Simulation summary

ferroelectric Pca21-phase HfO2 with uncompensated V_O (1.56% of O sites), epitaxial (001) film, in-plane biaxial strain of -2%, Hf32O63 supercell | r²SCAN (remark: not checked against measurements) | unit-cell dimension a: 5.140 Å | b: 4.929 Å | cell parameter c: 5.117 Å
gas-phase reaction Al(CH2CHCH2)I2 → AlI + CH2CHCH2I | rev-vdW-DF2//PBE0-D3(BJ) (remark: not checked against measurements) | reaction enthalpy Δ_rH at T = 298 K: 224.0 kJ mol⁻¹
indium zinc oxide (amorphous, 1 In per 5 Zn), O atom (bonded to 1 In and 2 Zn at 1.93 to 2.08 Å), melt-quench model no. 1, without defects | r²SCAN (remark: such values missed their lab check; a learned potential made the glass; the sign means little, as η is near 1) | ¹⁷O QCC (C_Q): 4.73 MHz | electric field gradient asymmetry parameter: 1
gas-phase reaction CaCp2 + H2O → CaCp(OH) + CpH | transition-state theory on PBE0-D3(BJ) (remark: not checked against measurements; the saddle lies below the separated products; the barrier from the reactants' complex may be much higher) | base-10 logarithm of the per-molecule reaction rate in s⁻¹ at 200 °C and p(co-reactant) = 100 Pa: 0.7 | base-10 logarithm of the per-molecule reaction rate in s⁻¹ at 300 °C and p(co-reactant) = 100 Pa: 1.5 | base-10 logarithm of the per-molecule reaction rate in s⁻¹ at 400 °C and p(co-reactant) = 100 Pa: 1.8
bare RuAl (110) substrate, B atom (bonded to 3 Cl) of intact adsorbed BCl3, adsorbate coverage of 1.00 per nm² | RPBE ΔSCF on r²SCAN+rVV10 geometries (remark: not checked against measurements; at best metastable, as a reacted form is lower) | B 1s BE shift from B with 3 bonded Cl neighbors in BCl3 vapor (WF of the adsorbate-free surface added): -3.66 eV
amorphous Ta2O5 with 4.7 OH per nm², reaction Mo(PhEt)2 → Mo(PhEt)* + PhEt (Mo(PhEt)2 = bis(ethylbenzene)molybdenum), 1.27 nm² cell | r²SCAN+rVV10 (remark: this method missed its lab check on barriers; a lower path may exist; crowded by its periodic images; from a constrained structure, not a true saddle; one patch of a glass that a learned potential made; the slab has a lower form) | activation energy E_a referenced to the adsorbed state: 2.54 eV
4L WSe2 in the AbA/CaC/AbA/BcB stacking sequence, site letters run upward through the stack, cations lowercase and anions uppercase | HSE06 on r²SCAN+rVV10 geometries (remark: not checked against measurements) | ΔV (electrostatic potential averaged over atomic sites, layer 2 − layer 1, counted from the bottom): 50.6 mV | ΔV (electrostatic potential averaged over atomic sites, layer 3 − layer 2, counted from the bottom): -44.3 mV | ΔV (electrostatic potential averaged over atomic sites, layer 4 − layer 3, counted from the bottom): -51.6 mV
wurtzite Al0.67Sc0.33N containing 4.17 at.% indium relative to total cations, cell and ions relaxed to zero stress, single Al30Sc16In2N48 SQS cell | r²SCAN | v_L along c at constant D: 8.51 km/s
single gas-phase pair of neutral V and Xe atoms, unrestricted formalism, lowest electronic state obtained | scalar-relativistic Hartree-Fock (remark: unlike r2SCAN's) | net number of unpaired spins at a separation of 0.35 Å: 3 | net number of unpaired spins at a separation of 0.8 Å: 3 | net number of unpaired spins at a separation of 0.9 Å: 3 | net number of unpaired spins at a separation of 3 Å: 3
interstitial Rb in fluorinated silica glass (SiOF) containing 7% F, total cell charge +1, mean over cells of the lowest-energy site | r²SCAN (remark: this method missed its lab check; the glass is a bond-switching model) | shortest interatomic distance from Rb: 2.90 Å
amorphous SiO2 with 4.1 OH per 100 Å² of surface, reaction O-H* + SiH2(NEt2)2 → O-SiH2(NEt2)* + HNEt2 (SiH2(NEt2)2 = bis(diethylamino)silane) at a full inhibitor layer of (dimethylamino)trimethylsilane (bound by SiMe3(NMe2) + H* → SiC3H9* + C2H7N; 2.8 per nm²), less one molecule per cell,, supercell area of 1.45 nm² | optB88-vdW//r²SCAN+rVV10 (remark: not checked against measurements; one patch of a glass that a learned potential made; the slab has a lower form) | E_TS − E(separated reactants): -0.48 eV | activation energy E_a referenced to the adsorbed state: 0.53 eV | transition-state destabilization by the inhibitor (positive if raised), inhibited minus uninhibited surface at their respective best sites: 0.72 eV | reaction energy before product desorption, relative to the separated reactants: -1.32 eV | net reaction energy with reactants and products at infinite separation: -0.75 eV
CH3C(O)CHC(CH2)O* → CH3CCHC(CH2)O* + O* on the Sc/Si-terminated ScSi(010) surface (lattice constants c < a < b) | r²SCAN+rVV10//rev-vdW-DF2 (remark: the same calculation in rev-vdW-DF2 missed its lab check; the program warned about an electronic state; the surface itself rearranges) | intrinsic activation energy of the surface step, from the adsorbed reactant: 1.47 eV
clean monoclinic HfO2(-111), ordered monolayer of the sulfonic acid C6H6O3S (R-SO3H → RSO3* + H*, R = phenyl, H* on a surface anion), surface density 2.29 molecules per nm², 1 in each cell | r²SCAN+rVV10 on rev-vdW-DF2 geometries (remark: not checked against measurements) | energy change per molecule on reaction of the gas with the uncoated surface (negative if energy is released): -3.87 eV
gaseous InMe2(hfac), name: (hexafluoroacetylacetonato)dimethylindium | ωB97M-V//ωB97X-D3(BJ) | C 2p weight in the excess-electron MO of the relaxed anion: 62 % | O 2p weight in the excess-electron MO of the relaxed anion: 28 % | F 2p weight in the excess-electron MO of the relaxed anion: 5 % | fraction of the excess-electron orbital not spanned by the occupied free-atom shells at the anion equilibrium geometry: 4 % | root-mean-square radius of the excess electron's orbital at the optimized anion geometry: 2.0 Å
Mo((CH3)3CNH2)((CH3)3CN)(NH) adsorbed on Mo/N-terminated β-Mo2N(001) | rev-vdW-DF2 | shortest bond between an Mo atom of the adsorbate and an Mo atom of the surface: 2.48 Å | d_min(N–Mo), adsorbate N to surface Mo: 2.03 Å | longest C-C bond length in the adsorbate: 1.54 Å | longest molybdenum-nitrogen bond length in the adsorbate: 2.25 Å | longest carbon-nitrogen bond length in the adsorbate: 1.51 Å
single gas-phase pair of neutral F and Ir atoms, lowest state identified, atoms colliding head-on, vs. initial relative kinetic energy | scalar-relativistic MP2 (remark: not checked against measurements) | closest-approach distance at 1000 eV: 0.503 Å | closest-approach distance at 3000 eV: 0.3431 Å
single gas-phase pair of neutral Ne and Y atoms, ΔE = E_pair − ΣE_atom, lowest electronic state identified | scalar-relativistic ωB97M-V (remark: not checked against measurements) | interaction energy at a separation of 0.5 Å: 818.5 eV | interaction energy at a separation of 0.6 Å: 472.5 eV | interaction energy at a separation of 0.7 Å: 273.7 eV | interaction energy at a separation of 0.8 Å: 164.2 eV | interaction energy at a separation of 0.9 Å: 103.6 eV | interaction energy at a separation of 1 Å: 68.01 eV
a-InGaZnO (In:Ga:Zn = 1:3:2), O atom (bonded to 1 In and 2 Ga; 1.63 Å from the defect) at an O vacancy holding two H (charge +2; as one H on metal and a hydroxyl; the missing O was bonded to 2 In and 1 Ga; nearest metals Ga at 1.9 Å, In at 2.1 Å, In at 2.2 Å, Ga at 3.2 Å and Ga at 3.2 Å) | r²SCAN (remark: such values missed their lab check; a learned potential made the glass) | ¹⁷O QCC (C_Q): 3.90 MHz | electric field gradient asymmetry parameter: 0.75
reaction Ir(MeCp)(cod)* → Ir(MeCp)* + cod* on Ir(211), cod: 1,5-cyclooctadiene | optB88-vdW//rev-vdW-DF2 (remark: this method puts whole depositions too far uphill) | reaction energy for separately adsorbed reactants and products: -1.47 eV
As2Se3 (C2/m, No. 12), magnesium substituting for arsenic, 4i site, CN = 6 (Se), mean d = 2.68 Å | DD-RSH-CAM | shortest Mg–Se bond length, q = -1: 2.66 Å | Δr(Mg) from the lattice site, q = -1: 0.11 Å
B in an interstitial site at the (110) twin boundary of MnP-structured NiSi, solute concentration at the boundary of 1 atom/0.68 nm² | GGA-PBEsol (remark: not checked against measurements; the fracture surfaces are metastable) | Rice-Wang strengthening energy per solute atom (positive = strengthening, negative = embrittling), solute in its most stable site on either fracture surface: -1.56 eV
adsorbate-free W(110), surface W atom (bonded to H and 10 W, and to C and Al of the adsorbate; 0.2 Å above the adsorbate-free surface's top heavy atom) beside the adsorbed product of the step AlMe3 → AlMe2* + Me*, adsorbate coverage of 0.88 per nm² | r²SCAN on r²SCAN+rVV10 geometries (remark: the product may have lower forms) | ground-state Bader charge of W: 0.21 e | W Bader charge (core-hole state, incl. hole charge): -0.40 e
scission of AlFI* into AlI* and F* on γ-TiAl(110) terminated by Al | rev-vdW-DF2 | d(Al–F) at the transition state for the bond being cleaved: 3.40 Å | modulus of the imaginary harmonic frequency of the transition structure on a rigid slab: 98 cm-1 | Q_ads^TS (Bader, net): -1.28 e | ZPVE correction to the forward barrier height: -0.02 eV
gaseous RuH(PF3), name: hydrido(trifluorophosphine)ruthenium | PBE0-D3(BJ)//ωB97X-D3(BJ) (remark: not checked against measurements) | ionization energy without geometry relaxation: 8.09 eV | adiabatic ionization energy (AIE): 7.77 eV | EA_vert: 0.82 eV | adiabatic electron affinity: 1.17 eV | anion vertical detachment energy: 2.12 eV